Simulation summary

| Compound | Symmetry | Functional | Calculated E$_g$ [eV] | observed |
|---|---|---|---|---|
| Re5S6Se4 | Cm | HSE06+D3(BJ) | 0.0 | - |
| γ-Si3N4 | Fd-3m | M06 | 5.7 | band gap 5.05 eV (γ, spinel) |